Simulation summary

the gas-phase ion-pair formation e⁻ + tBuI → tBu⁺ + I⁻ + e⁻ (parent molecule: tert-butyl iodide) was studied in ωB97M-V//ωB97X-D3(BJ) (remark: not checked against measurements), where its thermochemical threshold energy at 0 K equals 5.90 eV.
Within ωB97M-V//ωB97X-D3(BJ), the gas-phase ion-pair formation e⁻ + TiCl → Ti⁺ + Cl⁻ + e⁻ (remark: not checked against measurements; unsure, as CCSD(T) disagrees) is found to have a thermochemical threshold energy at 0 K of 7.35 eV.
the gas-phase dissociative electron attachment e⁻ + Nb(NtBu)H3 → Nb(NtBu)H2⁻ + H was studied in r²SCAN-D4//ωB97X-D3(BJ) (remark: not checked against measurements), where its thermochemical threshold energy at 0 K equals 1.95 eV.
the gas-phase ion-pair formation e⁻ + AuMe(PH3) → Au(PH3)⁺ + CH3⁻ + e⁻ was studied in PBE0-D3(BJ)//ωB97X-D3(BJ) (remark: not checked against measurements), where its thermochemical threshold energy at 0 K equals 9.78 eV.
the gas-phase ion-pair formation e⁻ + AlMe2(OiPr) → AlMe(OiPr)⁺ + CH3⁻ + e⁻ was studied in B2GP-PLYP-D3(BJ)//ωB97X-D3(BJ) (remark: not checked against measurements), where its thermochemical threshold energy at 0 K equals 9.70 eV.
Within ωB97M-V//ωB97X-D3(BJ), the gas-phase dissociative ionization e⁻ + InH2(NHtBu) → InH(NHtBu)⁺ + H + 2 e⁻ (remark: not checked against measurements) is found to have a thermochemical threshold energy at 0 K of 9.26 eV.
Within ωB97M-V//ωB97X-D3(BJ), the gas-phase ion-pair formation e⁻ + GeHEt2 → GeHEt⁻ + C2H5⁺ + e⁻ (remark: not checked against measurements) is found to have a thermochemical threshold energy at 0 K of 9.14 eV.
the gas-phase dissociative ionization e⁻ + GeMeF3 → GeF3 + CH3⁺ + 2 e⁻ was studied in PBE0-D3(BJ)//ωB97X-D3(BJ) (remark: not checked against measurements), where its thermochemical threshold energy at 0 K equals 13.57 eV.